Calculated properties

crystal, case, theory, "min. Ta-Ru interatomic distance, d_min [Å]", Bader partial charge on the Ta solute [e], additional expansion perpendicular to the boundary plane vs. the clean boundary [Å]
Ta at the Σ7 (213̄0) symmetric tilt boundary about [0001] in hcp Ru, "substitutional at Ru site, 3.28 solute atoms/nm²", r²SCAN, 2.68, 1.40, 0.06